Compound; Symmetry; Method; Remark; Formation enthalpy [eV per atom]
SrCa2Ga4; #71; r²SCAN; -; -0.55
Rh2PdAl3; #123; rMS-RPBEl; doubtful: it includes the strain energy of another functional's geometry; -1.08
TiW2RuN4; #164; SevenNet-0 (machine-learned potential); -; -0.47
GaAsO3; #160; HSE06; -; -1.53
Co2GeS4; #121; TM; doubtful: it includes the strain energy of another functional's geometry; -0.35
Ru3ZnAl4; #47; r2SCAN+SOC; -; -0.63
Li4AgCl5; #166; LDA; -; -1.71
Ge4SnSSe4; #160; HSE06; -; -0.21